Computed values

At the r2SCAN level, Ca4RuO6 [No. 167] shows a largest atomic moment of 1.14 μB, a magnetisation of 0.00 T and a lead of parallel spins over the best other order of -13 meV per magnetic atom.
At the r2SCAN+rVV10 level, Cu(NH3)2(C2N3)2 [No. 14] (remark: the magnetic order is undecided) shows a largest atomic moment of 0.67 μB, a magnetisation of 0.06 T and a lead of parallel spins over the best other order of 0.0 meV per magnetic atom.
At the r2SCAN level, dicobalt germanide [No. 62] (remark: the magnetic order is undecided) shows a largest atomic moment of 1.21 μB, a magnetisation of 0.58 T, a size of the spin polarisation at Fermi level of 44 % and a lead of parallel spins over the best other order of 3 meV per magnetic atom.
According to r2SCAN, BiCo2O6 [No. 136] has a largest atomic moment of 1.22 μB, a magnetisation of 0.35 T, a size of the spin polarisation at Fermi level of 6 % and a lead of parallel spins over the best other order of 28 meV per magnetic atom.
At the r2SCAN+U level, NiNb2O4(SO3)2 [P-1] shows a largest atomic moment of 1.72 μB, a magnetisation of 0.00 T and a lead of parallel spins over the best other order of -3 meV per magnetic atom.
At the r2SCAN+U+rVV10 level, MnCr2O4 [Fd-3m] shows a largest atomic moment of 4.00 μB, a magnetisation of 0.16 T and a lead of parallel spins over the best other order of -27 meV per magnetic atom. When it is measured, the saturation moment per atom is 0.176 μB.
At the r2SCAN+rVV10 level, Ba3GaO [No. 221] shows a largest atomic moment of 0.32 μB, a magnetisation of 0.05 T, a size of the spin polarisation at Fermi level of 38 % and a lead of parallel spins over the best other order of 13 meV per magnetic atom.
At the r2SCAN+U level, ZnMnSi2O6 [No. 14] (remark: the magnetic order is undecided) shows a largest atomic moment of 4.15 μB, a magnetisation of 0.00 T and a lead of parallel spins over the best other order of -1 meV per magnetic atom.
According to r2SCAN, Ta7(P2O7)8 [No. 2] (remark: the magnetic order is undecided) has a largest atomic moment of 0.36 μB, a magnetisation of 0.03 T and a lead of parallel spins over the best other order of 3 meV per magnetic atom.
At the r2SCAN level, Co2In3 [No. 12] shows a largest atomic moment of 1.52 μB, a magnetisation of 0.00 T, a size of the spin polarisation at Fermi level of 0.00 % and a lead of parallel spins over the best other order of -61 meV per magnetic atom.
According to r2SCAN, CoIr2 [No. 71] (remark: the magnetic order is undecided) has a largest atomic moment of 1.77 μB, a magnetisation of 0.48 T, a size of the spin polarisation at Fermi level of 1 % and a lead of parallel spins over the best other order of 0.0 meV per magnetic atom.
According to r2SCAN, Ru2TaGe [No. 139] (remark: the magnetic order is undecided) has a largest atomic moment of 0.45 μB, a magnetisation of 0.18 T, a size of the spin polarisation at Fermi level of 84 % and a lead of parallel spins over the best other order of 0.0 meV per magnetic atom.